Calculated properties

crystal & space group & theory & remark & energy of mixing from ZnSiPAs and ZnSiPSb in the I212121 structure [meV/atom] \\
\hline
Zn2Si2P2SbAs & C2 & vdW-DF-cx & doubtful: it includes the strain energy of another functional's geometry & 3.487 \\